DFT results

When Dy2CuS2O14Te2 (P-1, no. 2) is calculated with r2SCAN, the root-mean-square displacement of tellurium atoms along a at 298 K is 0.072 Å, the u_rms(Te) along b at 298 K is 0.082 Å, the Te c-axis RMS displacement at 298 K is 0.079 Å, the root-mean-square displacement of sulfur atoms along a at 298 K is 0.084 Å, the u_rms(S) along b at 298 K is 0.078 Å and the S c-axis RMS displacement at 298 K is 0.079 Å. We ran r2SCAN on Cr5CuSe8 (F-43m, no. 216) and found that its average frequency weighted by the Cu partial VDOS is 130 cm⁻¹, its average frequency weighted by the Cr partial VDOS is 208 cm⁻¹ and its average frequency weighted by the Se partial VDOS is 152 cm⁻¹. When Sr2SiTe2S2 (P21/m, no. 11) is calculated with r2SCAN+rVV10, the root-mean-square displacement of strontium atoms along a at 298 K is 0.124 Å, the u_rms(Sr) along b at 298 K is 0.125 Å, the Sr c-axis RMS displacement at 298 K is 0.103 Å, the root-mean-square displacement of silicon atoms along a at 298 K is 0.099 Å, the u_rms(Si) along b at 298 K is 0.098 Å and the Si c-axis RMS displacement at 298 K is 0.100 Å. When RhScZnO4 (Imma, no. 74) is calculated with r2SCAN, the orientationally averaged static dielectric constant ε(0) is 12.7, the mean energy ⟨ħω⟩ of the polar phonon modes is 62 meV and the average phonon energy ⟨ħω⟩ is 46 meV. We ran r2SCAN on 6H-CdI2 (P3m1, no. 156) and found that its no is 2.257 and its refractive index for light polarized along the c axis is 2.078. Experiment gives CdI2 (phase not stated) a refractive index of 2.7 (at 600 nm). We ran r2SCAN with spin–orbit coupling on hole carriers in Al2Ru (I4/mmm, no. 139) (remark: The undoped crystal's own electrons and holes change the coefficient by 10 μV/K or more up to 10¹⁹ per cm³ at 300 K, up to 10²⁰ at 600 K and up to 10²⁰ at 900 K, and the second set's often at heavier doping and lower temperature too. Those values hang on the overlap, and on giving electrons and holes the same relaxation time. HSE06 gives these bands a gap of 0.45 eV) and found that its Seebeck coefficient (1e+18 cm⁻³ doping, 600 K) is 52 μV K⁻¹, its Seebeck coefficient (1e+19 cm⁻³ doping, 600 K) is 57 μV K⁻¹, its Seebeck coefficient (1e+20 cm⁻³ doping, 600 K) is 90 μV K⁻¹ and its Seebeck coefficient (1e+21 cm⁻³ doping, 600 K) is 75 μV K⁻¹. When ZrRe2 (P63/mmc) is calculated with PBEsol with spin–orbit coupling, the ħω_p is 3.3 eV, the ⟨v_F²⟩^(1/2) is 0.27 ×10⁶ m/s, the ħω_ln is 15 meV, the α²F(ω)/ω-weighted RMS phonon energy is 17 meV, the λ⟨(ħω)²⟩ is 240 meV² and the median phonon energy weighted by α²F(ω)/ω is 15 meV. We ran r2SCAN on SnMg2GeN4 (Pmn21, no. 31) and found that its wavenumber of the most intense infrared band is 578 cm⁻¹, its maximum IR mode intensity is 1246 km/mol, its ΣI_IR is 7053 km/mol and its highest infrared-active longitudinal optical mode frequency is 773 cm⁻¹.